First-principles data

r2SCAN meta-GGA run on Rb2GaPu3O12 (C2/m, No. 12) finished: ΔH_f = -2.40 eV atom⁻¹